DFT (r2SCAN) predicts that wurtzite Al<sub>0.75</sub>Sc<sub>0.25</sub>N co-doped with Zn (2.08% of cation sites) and Zr (2.08% of cation sites) (zero stress, single Al<sub>34</sub>Sc<sub>12</sub>ZrZnN<sub>48</sub> SQS, homogeneous polarization switching via the nonpolar h-BN-like phase) (remark: the same calculation in r2SCAN+rVV10 missed its lab check; real films switch at far lower fields) has an ideal coercive field from the steepest point of the switching energy profile, forward of 17.9 MV/cm and an intrinsic coercive field from max. dE/dP along the path, backward switching of 16.9 MV/cm.

r2SCAN+rVV10 gives polar orthorhombic (Pca21) ZrO<sub>2</sub> ((011) thin film, -2% biaxial misfit strain, collective polarization reversal with the roles of the polar and spacer layers interchanged) (remark: this method missed its lab check; real films switch at far lower fields) an ideal coercive field from the steepest point of the switching energy profile, forward of 9.8 MV/cm and an intrinsic coercive field from max. dE/dP along the path, backward switching of 9.7 MV/cm.